Computed values

With HSE06, we obtain for In4NSb3 (space group P3m1) a calculated band gap Eg of 0.00 eV.
With PBEsol, we obtain for tetragonal ordered Ba0.5Ca0.5PdSi (space group P4mm) (lattice parameters set to BaCaNi2Si2 values) a calculated band gap Eg of 0.00 eV.
With M08-SO, we obtain for orthorhombic MgCa2Se3 (space group Immm) a calculated band gap Eg of 5.25 eV.
Calculations on triclinic Zn3Mg2S2O3 (space group P1) with LDA yield a calculated band gap Eg of 1.52 eV.